{"formula": "monoclinic AgP₂", "sg": "#14", "case": "-2% (001) biaxial strain", "xc": "PBEsol+D3", "remark": "doubtful", "electron band mass [m0]": 0.46}